1. a bilayer of MoSSe (Se-Mo-S from the bottom) on MoSSe (S-Mo-Se from the bottom) with its upper layer shifted 1/6 of the cell's long diagonal from AbA AbA stacking, under a vertical pressure of 2 GPa, sites lettered from the bottom, anions in capitals, AbA BcB is at 1/3: r2SCAN+rVV10 (remark: not checked against measurements) energy (enthalpy) relative to AbA BcB stacking 75.46 meV per unit cell, interlayer spacing between the facing atomic planes 3.394 Å, electrostatic potential step (vacuum above minus below) -10.4 mV